Computed values

We ran HSE on the (110) facet of CoNiSnZr [F-43m] (11.0 Å thin film) and found that its average DOS within approximately ±0.2 eV of the Fermi level is 0.454 states/eV per atom.
We ran HISS on the (001) facet of Ag3GaMgZn [P21/m] (8.9 Å thin film) and found that its average DOS within approximately ±0.2 eV of the Fermi level is 0.223 states/eV per atom.
When a thin (100)-oriented layer of AgCaCuSi2 (with a thickness of about 8 Å) is calculated with r²SCAN, the average DOS within approximately ±0.2 eV of the Fermi level is 0.325 states/eV per atom.
When the (100) facet of Ru5V3 [Pbam] (5.2 Å thin film) is calculated with GGA-PBEsol, the average DOS within approximately ±0.2 eV of the Fermi level is 0.968 states/eV per atom.
We ran r²SCAN on the (10-10) facet of Bi2PY3 [P-3m1] (10.9 Å thin film) and found that its average DOS within approximately ±0.2 eV of the Fermi level is 0.446 states/eV per atom.
We ran GGA-PBEsol on the (100) facet of AgAu2In [I-4m2] (6.1 Å thin film) and found that its average DOS within approximately ±0.2 eV of the Fermi level is 0.387 states/eV per atom.
When the (101) surface of PtCuGa4 [P4/mmm] (6.7 Å film) is calculated with r²SCAN+SOC, the average DOS within approximately ±0.2 eV of the Fermi level is 0.276 states/eV per atom.
We ran DFT-LDA on the (110) facet of Mo2PtTi3 [P4/mmm] (8.9 Å thin film) and found that its average DOS within approximately ±0.2 eV of the Fermi level is 1.099 states/eV per atom.
When a two-dimensional (2D) nanosheet of NbS10W4 [Cm] (thickness of 2 layers) is calculated with rev-vdW-DF2, the average DOS within approximately ±0.2 eV of the Fermi level is 0.256 states/eV per atom.
When a (100) film of ScHfCu (about 8 Å thick) is calculated with GGA-PBEsol, the average DOS within approximately ±0.2 eV of the Fermi level is 1.359 states/eV per atom.
We ran SCAN+rVV10 on the (111) facet of Rh3Sn [Pm-3m] (11.3 Å thin film) and found that its average DOS within approximately ±0.2 eV of the Fermi level is 0.911 states/eV per atom.
We ran HSE on AgPd2Ti2 [P4/mbm] and found that its average DOS within approximately ±0.2 eV of the Fermi level is 0.503 states/eV per atom.
We ran r²SCAN+D3(BJ) on the (11-20) facet of SiSrZn [P63/mmc] (6.4 Å thin film) and found that its average DOS within approximately ±0.2 eV of the Fermi level is 0.394 states/eV per atom.
When a thin (0001)-oriented layer of Hf2Se (dihafnium selenide) (thickness ≈ 12 Å, Sn substituted for the outermost Hf) is calculated with r²SCAN, the average DOS within approximately ±0.2 eV of the Fermi level is 0.358 states/eV per atom.
We ran GGA-PBEsol on the (10-10) facet of Ag2Mg6Pt [P-3m1] (4.1 Å thin film) (remark: doubtful) and found that its average DOS within approximately ±0.2 eV of the Fermi level is 0.388 states/eV per atom.
We ran GGA-PBEsol on the (11-20) surface of SrRhAs [P63/mmc] (6.2 Å film) and found that its average DOS within approximately ±0.2 eV of the Fermi level is 0.669 states/eV per atom.